Zn2Pd3O8 (C2/m) by r²SCAN shifted to the HSE06 gap => calculated absorption edge offset above E<sub>g</sub> 0.18 eV, energy at which direct absorption first reaches 10 per micrometre 2.98 eV, coefficient of direct absorption for 589 nm light 0.00 per μm, maximum theoretical PV efficiency for a 0.5-micrometer-thick absorber (direct absorption only) 8.2 %
monoclinic CaCuF<sub>6</sub> (C2/m, No. 12) by r²SCAN shifted to the HSE06 gap => calculated absorption edge offset above E<sub>g</sub> 0.13 eV, energy at which direct absorption first reaches 10 per micrometre 2.58 eV, coefficient of direct absorption for 589 nm light 3.4 per μm, maximum theoretical PV efficiency for a 0.5-micrometer-thick absorber (direct absorption only) 17.5 %
tetragonal BiFeO<sub>4</sub> (I4<sub>1</sub>/a, No. 88) by r²SCAN+U shifted to the HSE06 gap => calculated absorption edge offset above E<sub>g</sub> 0.04 eV, energy at which direct absorption first reaches 10 per micrometre 1.83 eV, coefficient of direct absorption for 589 nm light 15 per μm, maximum theoretical PV efficiency for a 0.5-micrometer-thick absorber (direct absorption only) 29.8 %
rhombohedral BaCaAsCl (R3m, No. 160) by r²SCAN+rVV10 shifted to the HSE06 gap => calculated absorption edge offset above E<sub>g</sub> 0.21 eV, energy at which direct absorption first reaches 10 per micrometre 2.42 eV, coefficient of direct absorption for 589 nm light 2.1 per μm, maximum theoretical PV efficiency for a 0.5-micrometer-thick absorber (direct absorption only) 18.3 %
monoclinic Ba<sub>4</sub>YU<sub>3</sub>O<sub>12</sub> (C2/m, No. 12) by r²SCAN+U shifted to the HSE06 gap => calculated absorption edge offset above E<sub>g</sub> 0.04 eV, energy at which direct absorption first reaches 10 per micrometre 2.26 eV, coefficient of direct absorption for 589 nm light 0.00 per μm, maximum theoretical PV efficiency for a 0.5-micrometer-thick absorber (direct absorption only) 18.9 %
triclinic Sb<sub>5</sub>(PO<sub>4</sub>)<sub>6</sub> (P1, No. 1) by r²SCAN shifted to the HSE06 gap => calculated absorption edge offset above E<sub>g</sub> 1.03 eV, energy at which direct absorption first reaches 10 per micrometre 3.27 eV, coefficient of direct absorption for 589 nm light 0.00 per μm, maximum theoretical PV efficiency for a 0.5-micrometer-thick absorber (direct absorption only) 2.9 %
Sr2GdOsO6 (P21/c) by r²SCAN shifted to the HSE06 gap => calculated absorption edge offset above E<sub>g</sub> 0.65 eV, energy at which direct absorption first reaches 10 per micrometre 2.97 eV, coefficient of direct absorption for 589 nm light 0.00 per μm, maximum theoretical PV efficiency for a 0.5-micrometer-thick absorber (direct absorption only) 6.2 %
Na2IrTeO6 (R3) by r²SCAN shifted to the HSE06 gap => calculated absorption edge offset above E<sub>g</sub> 0.03 eV, energy at which direct absorption first reaches 10 per micrometre 1.99 eV, coefficient of direct absorption for 589 nm light 15 per μm, maximum theoretical PV efficiency for a 0.5-micrometer-thick absorber (direct absorption only) 22.2 %